Simulation summary

Formula & Functional & Remark & Result \\
\hline
amorphous Ge₀.₀₇Te₀.₃₈S₀.₅₅ & r²SCAN+rVV10 & a learned potential made the glass & cv (harmonic, 500 K) 0.340 kJ/(kg K); cv (harmonic, 600 K) 0.343 kJ/(kg K) \\
amorphous Ni₀.₇₃Si₀.₂₇ & r²SCAN & a learned potential made the glass; some cells are partly ordered & cv (harmonic, 500 K) 0.474 kJ/(kg K); cv (harmonic, 600 K) 0.480 kJ/(kg K) \\
amorphous C-Si-H (34 at.% Si and 14 at.% H, balance C, mass density 2.204 g cm⁻³) & r²SCAN+rVV10 & a learned potential made the glass & cv (harmonic, 500 K) 1.14 kJ/(kg K); cv (harmonic, 600 K) 1.23 kJ/(kg K) \\
amorphous aluminum strontium silicon barium oxynitride (Sr/(Al+Sr+Si+Ba) = 0.27, Si/(Al+Sr+Si+Ba) = 0.23, Ba/(Al+Sr+Si+Ba) = 0.05, N/(N+O) = 0.32) & r²SCAN+rVV10 & a learned potential made the glass & cv (harmonic, 500 K) 0.691 kJ/(kg K); cv (harmonic, 600 K) 0.724 kJ/(kg K) \\
amorphous silicon boron aluminum oxynitride (B/(Si+B+Al) = 0.31, Al/(Si+B+Al) = 0.12, N/(N+O) = 0.57) & r²SCAN+rVV10 & a learned potential made the glass & cv (harmonic, 100 K) 0.203 kJ/(kg K); cv (harmonic, 150 K) 0.361 kJ/(kg K); cv (harmonic, 200 K) 0.506 kJ/(kg K); cv (harmonic, 250 K) 0.634 kJ/(kg K); cv (harmonic, 300 K) 0.745 kJ/(kg K); cv (harmonic, 400 K) 0.916 kJ/(kg K) \\
amorphous Ti₀.₃₅Te₀.₆₅O₂ & r²SCAN+rVV10 & a learned potential made the glass & cv (harmonic, 100 K) 0.197 kJ/(kg K); cv (harmonic, 150 K) 0.284 kJ/(kg K); cv (harmonic, 200 K) 0.349 kJ/(kg K); cv (harmonic, 250 K) 0.398 kJ/(kg K); cv (harmonic, 300 K) 0.435 kJ/(kg K); cv (harmonic, 400 K) 0.481 kJ/(kg K) \\
amorphous Al₀.₄₅B₀.₂₇Si₀.₂₃Ba₀.₀₅O₁.₅₉ & r²SCAN+rVV10 & a learned potential made the glass; the cells have voids & cv (harmonic, 500 K) 0.941 kJ/(kg K); cv (harmonic, 600 K) 1.00 kJ/(kg K) \\
amorphous Ga₀.₁₉Ge₀.₁₄Te₀.₆₇ & r²SCAN+rVV10 & a learned potential made the glass & cv (harmonic, 500 K) 0.226 kJ/(kg K); cv (harmonic, 600 K) 0.227 kJ/(kg K) \\
amorphous Ge₀.₀₅Si₀.₁₄Se₀.₈₁ & r²SCAN+rVV10 & a learned potential made the glass & cv (harmonic, 500 K) 0.338 kJ/(kg K); cv (harmonic, 600 K) 0.341 kJ/(kg K) \\
amorphous Al₀.₇₂Si₀.₂₂Ba₀.₀₆O₁.₅₈ & r²SCAN+rVV10 & a learned potential made the glass & cv (harmonic, 500 K) 0.895 kJ/(kg K); cv (harmonic, 600 K) 0.945 kJ/(kg K) \\
amorphous Ge₀.₄₉Sb₀.₀₇Te₀.₂₂Se₀.₂₂ & r²SCAN+rVV10 & a learned potential made the glass & cv (harmonic, 500 K) 0.274 kJ/(kg K); cv (harmonic, 600 K) 0.276 kJ/(kg K) \\
amorphous In36Zn36Ge28 oxide & r²SCAN+rVV10 & a learned potential made the glass & cv (harmonic, 100 K) 0.198 kJ/(kg K); cv (harmonic, 150 K) 0.284 kJ/(kg K); cv (harmonic, 200 K) 0.349 kJ/(kg K); cv (harmonic, 250 K) 0.398 kJ/(kg K); cv (harmonic, 300 K) 0.434 kJ/(kg K); cv (harmonic, 400 K) 0.480 kJ/(kg K) \\
amorphous Ge₀.₂₈Te₀.₁₇Se₀.₅₅ & r²SCAN+rVV10 & a learned potential made the glass & cv (harmonic, 500 K) 0.286 kJ/(kg K); cv (harmonic, 600 K) 0.288 kJ/(kg K) \\
amorphous Ti₀.₆₉Nb₀.₁₉Bi₀.₁₂O₂.₀₃₅ & r²SCAN+rVV10 & a learned potential made the glass & cv (harmonic, 500 K) 0.620 kJ/(kg K); cv (harmonic, 600 K) 0.642 kJ/(kg K) \\
amorphous silicon boron oxynitride (B/(Si+B) = 0.05, N/(N+O) = 0.05) & r²SCAN+rVV10 & a learned potential made the glass; the cells have voids & cv (harmonic, 500 K) 0.976 kJ/(kg K); cv (harmonic, 600 K) 1.04 kJ/(kg K) \\
amorphous Si₀.₂₅Te₀.₄Se₀.₃₅ & r²SCAN+rVV10 & a learned potential made the glass & cv (harmonic, 500 K) 0.282 kJ/(kg K); cv (harmonic, 600 K) 0.284 kJ/(kg K) \\
amorphous Si₀.₅₉Al₀.₄₁O₁.₇₉₅ & r²SCAN+rVV10 & a learned potential made the glass & cv (harmonic, 500 K) 0.986 kJ/(kg K); cv (harmonic, 600 K) 1.05 kJ/(kg K) \\
amorphous Co₀.₇₇Fe₀.₁₁B₀.₁₂ & r²SCAN & a learned potential made the glass & cv (harmonic, 100 K) 0.229 kJ/(kg K); cv (harmonic, 150 K) 0.319 kJ/(kg K); cv (harmonic, 200 K) 0.370 kJ/(kg K); cv (harmonic, 250 K) 0.400 kJ/(kg K); cv (harmonic, 300 K) 0.419 kJ/(kg K); cv (harmonic, 400 K) 0.440 kJ/(kg K) \\
amorphous Ge₀.₃Te₀.₃₆Se₀.₃₄ & r²SCAN+rVV10 & a learned potential made the glass & cv (harmonic, 100 K) 0.193 kJ/(kg K); cv (harmonic, 150 K) 0.225 kJ/(kg K); cv (harmonic, 200 K) 0.240 kJ/(kg K); cv (harmonic, 250 K) 0.248 kJ/(kg K); cv (harmonic, 300 K) 0.252 kJ/(kg K); cv (harmonic, 400 K) 0.257 kJ/(kg K) \\
amorphous hafnium silicon oxynitride (Si/(Hf+Si) = 0.13, N/(N+O) = 0.07) & r²SCAN+rVV10 & a learned potential made the glass & cv (harmonic, 100 K) 0.118 kJ/(kg K); cv (harmonic, 150 K) 0.176 kJ/(kg K); cv (harmonic, 200 K) 0.222 kJ/(kg K); cv (harmonic, 250 K) 0.257 kJ/(kg K); cv (harmonic, 300 K) 0.283 kJ/(kg K); cv (harmonic, 400 K) 0.318 kJ/(kg K) \\
amorphous Ge₀.₂₇Sb₀.₃₇Te₀.₃₆ & r²SCAN+rVV10 & a learned potential made the glass & cv (harmonic, 100 K) 0.179 kJ/(kg K); cv (harmonic, 150 K) 0.201 kJ/(kg K); cv (harmonic, 200 K) 0.211 kJ/(kg K); cv (harmonic, 250 K) 0.216 kJ/(kg K); cv (harmonic, 300 K) 0.219 kJ/(kg K); cv (harmonic, 400 K) 0.222 kJ/(kg K) \\
amorphous Fe70Hf20W10 & r²SCAN & a learned potential made the glass; some cells are partly ordered & cv (harmonic, 100 K) 0.165 kJ/(kg K); cv (harmonic, 150 K) 0.210 kJ/(kg K); cv (harmonic, 200 K) 0.232 kJ/(kg K); cv (harmonic, 250 K) 0.244 kJ/(kg K); cv (harmonic, 300 K) 0.251 kJ/(kg K); cv (harmonic, 400 K) 0.258 kJ/(kg K) \\
amorphous Zr₀.₅₄Ta₀.₂₇Ti₀.₁₉O₂.₁₃₅ & r²SCAN+rVV10 & a learned potential made the glass & cv (harmonic, 500 K) 0.491 kJ/(kg K); cv (harmonic, 600 K) 0.509 kJ/(kg K) \\
amorphous Nb₀.₅Hf₀.₂₅La₀.₂₅O₂.₁₂₅ & r²SCAN+rVV10 & a learned potential made the glass & cv (harmonic, 100 K) 0.163 kJ/(kg K); cv (harmonic, 150 K) 0.240 kJ/(kg K); cv (harmonic, 200 K) 0.298 kJ/(kg K); cv (harmonic, 250 K) 0.341 kJ/(kg K); cv (harmonic, 300 K) 0.372 kJ/(kg K); cv (harmonic, 400 K) 0.413 kJ/(kg K) \\